{"formula": "monoclinic SrTiO3(010) surface", "sg": "P21/m", "case": "3.8 Å thick layer", "xc": "r²SCAN", "E_vac − E_CBM [eV]": 1.42, "experiment": "SrTiO3 (Pm-3m): electron affinity 3.9 eV"}
{"formula": "trigonal NiRe2O8", "sg": "P-3m1", "case": "sheet, 2 layers thick", "xc": "vdW-DF2", "E_vac − E_CBM [eV]": 6.02}